Compound, Space group, Method, ΔHf [eV per atom]
Nd₂Te₃O₁₂, P-3m1, HSE06, -1.72